HSEsol predicts that Co2RuMo3Si3(11-20) surface (space group P3m1, trigonal) (slab thickness = 5.9 Å) (remark: doubtful: it includes the strain energy of another functional's geometry) has a specific surface energy of 2.58 J/m2.

r²SCAN+SOC predicts that Sc3Sb2Te(010) surface (space group C2/m, monoclinic) (slab thickness = 12.3 Å) has a specific surface energy of 1.22 J/m2.

DFT (LDA) predicts that the (110) surface of SrCaAg2 (space group P4/mmm) (5.3 Å film) (remark: doubtful: it includes the strain energy of another functional's geometry) has a specific surface energy of 0.77 J/m2.

PET-OMat-S (machine-learned potential) predicts that In2Pt(311) surface (space group Fm-3m, cubic) (slab thickness = 5.8 Å) has a specific surface energy of 0.90 J/m2.